According to r2SCAN, La2Cd2Ge (Cmcm, No. 63) (under uniaxial strain of -1.5% in the [100] direction) has a lattice constant a of 4.236 Å, a lattice constant b of 28.62 Å, a lattice constant c of 4.661 Å, a density of 6.763 g/cm³, a mean distance to the nearest neighbour of 2.955 Å and a shortest distance from Cd to its first shell of neighbours of 2.721 Å.